Formula, Space group, Method, Result
Ba5P2O2, Fmmm, r2SCAN+rVV10 shifted to the HSE06 gap, RI (long-wavelength limit) 2.52; optical permittivity ε_opt 6.33; refractive index at 589 nm 2.86; long-wavelength refractive-index anisotropy 0.033; birefringence at 589 nm 0.531; photon energy hν at the 1 per micron onset of direct absorption 1.57 eV
TaOAt2, C2/m, r2SCAN+rVV10 shifted to the HSE06 gap, RI (long-wavelength limit) 2.78; optical permittivity ε_opt 7.72; refractive index at 589 nm 3.14; long-wavelength refractive-index anisotropy 0.390; birefringence at 589 nm 0.522; photon energy hν at the 1 per micron onset of direct absorption 1.56 eV
Li5VCl8, Cmmm, r2SCAN+U shifted to the HSE06 gap, RI (long-wavelength limit) 1.75; optical permittivity ε_opt 3.06; refractive index at 589 nm 1.78; long-wavelength refractive-index anisotropy 0.058; birefringence at 589 nm 0.072; Abbe number 32
LiAcAsH, P4/nmm, r2SCAN shifted to the HSE06 gap, RI (long-wavelength limit) 3.09; optical permittivity ε_opt 9.54; refractive index at 589 nm 4.03; long-wavelength refractive-index anisotropy 0.031; birefringence at 589 nm 0.883; photon energy hν at the 1 per micron onset of direct absorption 1.32 eV
K2LaTa5O15, P4/mbm, r2SCAN shifted to the HSE06 gap, RI (long-wavelength limit) 2.08; optical permittivity ε_opt 4.31; refractive index at 589 nm 2.13; long-wavelength refractive-index anisotropy 0.022; birefringence at 589 nm 0.028; Abbe number 27
YAgTe2, R-3m, r2SCAN shifted to the HSE06 gap + SOC, RI (long-wavelength limit) 2.55; optical permittivity ε_opt 6.50; refractive index at 589 nm 2.92; long-wavelength refractive-index anisotropy 0.219; birefringence at 589 nm 0.264; photon energy hν at the 1 per micron onset of direct absorption 2.35 eV
Tl2W3MoO12, C2/m, r2SCAN+U shifted to the HSE06 gap, RI (long-wavelength limit) 2.47; optical permittivity ε_opt 6.11; refractive index at 589 nm 2.65; long-wavelength refractive-index anisotropy 0.182; birefringence at 589 nm 0.453; photon energy hν at the 1 per micron onset of direct absorption 1.53 eV
MnSnBr4, C2/m, r2SCAN+U+rVV10 shifted to the HSE06 gap, RI (long-wavelength limit) 2.17; optical permittivity ε_opt 4.71; refractive index at 589 nm 2.28; long-wavelength refractive-index anisotropy 0.149; birefringence at 589 nm 0.175; Abbe number 14
BiInTeO6, P-31c, r2SCAN shifted to the HSE06 gap, RI (long-wavelength limit) 2.11; optical permittivity ε_opt 4.46; refractive index at 589 nm 2.19; long-wavelength refractive-index anisotropy 0.032; birefringence at 589 nm 0.028; Abbe number 20
ZnFeGe2O6, C2/c, r2SCAN+U shifted to the HSE06 gap, RI (long-wavelength limit) 1.92; optical permittivity ε_opt 3.67; refractive index at 589 nm 1.96; long-wavelength refractive-index anisotropy 0.040; birefringence at 589 nm 0.047; photon energy hν at the 1 per micron onset of direct absorption 3.56 eV
ZnV2O6, Amm2, r2SCAN shifted to the HSE06 gap, RI (long-wavelength limit) 1.98; optical permittivity ε_opt 3.93; refractive index at 589 nm 2.05; long-wavelength refractive-index anisotropy 0.133; birefringence at 589 nm 0.130; Abbe number 19
KBi(NO3)Cl3, P21/c, r2SCAN shifted to the HSE06 gap, RI (long-wavelength limit) 1.86; optical permittivity ε_opt 3.44; refractive index at 589 nm 1.90; long-wavelength refractive-index anisotropy 0.053; birefringence at 589 nm 0.057; Abbe number 26